bare Si(100) in the p(2×2) buckled-dimer reconstruction, C atom (bonded to H, O and 2 C) of intact adsorbed iPrOH, at a coverage of 0.85/nm²
functional: HSE06 ΔSCF on r2SCAN+rVV10 geometries
remark: not checked against measurements; less sure, as electrons probably drifted into a level that the hole pulls down
core-level C 1s binding-energy shift (relative to C bonded to H, O and 2 C in gaseous iPrOH): 0.22 eV

pair of neutral Zr and Nb atoms in vacuum, Φ = V/V_C, with V_C the bare-nucleus Coulomb repulsion, lowest electronic state found
functional: scalar-relativistic r2SCAN
remark: not checked against measurements; r2SCAN's free Zr atom has a configuration that isn't the lowest in CCSD(T)
V(r)/[Z₁Z₂e²/(4πε₀r)] at a separation of 1 Å: 0.00807
V(r)/[Z₁Z₂e²/(4πε₀r)] at a separation of 1.1 Å: 0.00547
V(r)/[Z₁Z₂e²/(4πε₀r)] at a separation of 1.2 Å: 0.00366
V(r)/[Z₁Z₂e²/(4πε₀r)] at a separation of 1.3 Å: 0.00238
V(r)/[Z₁Z₂e²/(4πε₀r)] at a separation of 1.4 Å: 0.00148
V(r)/[Z₁Z₂e²/(4πε₀r)] at a separation of 1.5 Å: 0.000847

Al2Me6 adsorbed on α-cristobalite SiO2(101) with 4.9 single silanols per nm², intact molecule, surface coverage 0.61 nm^-2
functional: HSE06-D3//r2SCAN+rVV10
remark: the same calculation in r2SCAN+rVV10 missed its lab check; partly dissociated, with a bond stretched by over 18%
E_slab+ads − E_slab − E_ads,free: -0.83 eV

amorphous porous organosilicate (SiCOH) with a 2:3 molar ratio of methyl groups to silicon (Si₂₇C₁₈O₄₅H₅₄ structural model), reaction Si-CH3 + H2O → Si-OH + CH4 of one molecule with one Si-CH3 bond, for one representative 1.84 Å Si–C bond, attacked Si coordinated by 3 O and 1 C, leaving C by 3 H and 1 Si, at 111°, 111° and 112° to the breaking bond
functional: PBE0-D3(BJ) on r2SCAN+rVV10 geometries
remark: the glass is a bond-switching model
theoretical E_g (Γ point, unreacted cell without the molecule): 7.70 eV
theoretical HOMO–LUMO gap of the reactant-complex cell at Γ: 7.55 eV
theoretical zone-center band gap of the transition-state supercell: 7.21 eV
theoretical band gap E_g of the simulation cell (Γ point, product): 7.74 eV

halite-type AlN with chromium replacing 16.7% of the host cations, relaxed lattice parameters and positions (zero stress), one Al₄₀Cr₈N₄₈ SQS, no configurational averaging
functional: HSE06 on r2SCAN+rVV10 geometries
remark: this method missed its lab check; an electronic state is unsure
theoretical energy band gap (counting any defect levels): 3.37 eV

bixbyite O₃Y₂, Zr substitutional on Y (Zr_Y), lowest-energy configuration for each charge state
functional: DD-r2SCAN
remark: not checked against measurements
lowest eigenvalue of the elastic dipole tensor in charge state -1, with the Fermi level at the VBM (positive for lattice expansion): -3.8 eV
middle of the three eigenvalues of the elastic dipole P, charge state q = -1, Fermi level pinned at the VBM, P > 0 for expansion: 0.4 eV
highest principal component of the elastic dipole tensor, P_max (charge state -1, Fermi level at the valence band maximum, positive for expansion of the host): 2.7 eV

the gas-phase dissociative ionization e⁻ + nBuNH2 → CH3CH2CH2CH2NH + H⁺ + 2 e⁻, parent molecule: butylamine
functional: B2GP-PLYP-D3(BJ)//ωB97X-D3(BJ)
remark: this method's mean absolute error is over its lab check's limit
thermodynamic energy threshold E_thr at 0 K: 17.69 eV

InAs in F-43m, in tension along [111], other stresses relaxed
functional: r2SCAN
min. In-As distance at max. stress (neighbors defined at zero strain): 2.67 Å
d_max(In–As) at peak stress over pairs that are neighbors at zero strain: 3.03 Å

Cu₄Se₃Tl in P4/mmm, #123, r2SCAN-optimized geometry
functional: PBEsol + Boltzmann transport with a constant relaxation time
remark: the same calculation in r2SCAN missed its lab check on Hall coefficients for a constant mean free path; the mean Hall coefficient's sign depends on the scattering that is assumed; so anisotropic that a polycrystal's value can lie far from the mean
ordinary R_H at 295 K (H ∥ a, low-field limit, negative if electron-like): -6.16 ×10⁻¹⁰ m³/C
ordinary weak-field Hall coefficient at 295 K with the field along the c axis (negative for electron-like carriers): 2.61 ×10⁻¹⁰ m³/C
direction-averaged initial slope dρ_H/dB of the ordinary Hall resistivity at 295 K (negative if electron-like): -3.24 ×10⁻¹⁰ m³/C

AlH3(N(CH3)3) adsorbed on Al/Ir-terminated IrAl(110)
functional: r2SCAN+rVV10//rev-vdW-DF2
remark: the same calculation in rev-vdW-DF2 missed its lab check on binding energies
Gibbs adsorption energy within the harmonic approximation at 200 °C and 10 Pa: -2.92 eV
Gibbs adsorption energy within the harmonic approximation at 300 °C and 10 Pa: -2.66 eV
Gibbs adsorption energy within the harmonic approximation at 400 °C and 10 Pa: -2.41 eV

4H-CSi, Al–H defect pair (Al_Si–Hᵢ), 4H polytype, charge -1, spin 1/2, on the quasi-cubic site of Si, about Cs symmetry, nucleus: Si with 4 C at 1.87 to 1.91 Å and 1 H at 1.94 Å, 1.94 Å from the atom with the most spin, mean of 2 alike
functional: PBEsol on HSE06 geometries
remark: this charge is never the stable one
spin-up minus spin-down electron count in the atom's Voronoi cell: 0.019 electrons

amorphous In-Ga-Zn-O (In:Ga:Zn = 3:1:2), In atom (neighbours O at 2.05, 2.11, 2.17, 2.21 and 2.25 Å; nearest metal Zn at 3.09 Å; 4.68 Å from the defect) at an O vacancy (charge +1; the missing O was bonded to 2 In, 1 Ga and 1 Zn; nearest metals In at 1.7 Å, In at 1.9 Å, Ga at 2.2 Å, Zn at 3.0 Å and Ga at 3.4 Å)
functional: HSE06 on r2SCAN geometries
remark: not checked against measurements; a learned potential made the glass; it may ionize in a larger cell; this method's Ga and In couplings were 30 to 70% too small in two measured radicals; the isotropic part lacks core polarization; this form is never the stable one in HSE06
¹¹⁵In isotropic hyperfine coupling constant: 55.3 MHz
¹¹⁵In A-tensor principal value (smallest by absolute value): 54.2 MHz
¹¹⁵In hyperfine coupling tensor principal component (intermediate in magnitude): 54.5 MHz
largest-magnitude principal value of the ¹¹⁵In hyperfine tensor: 57.0 MHz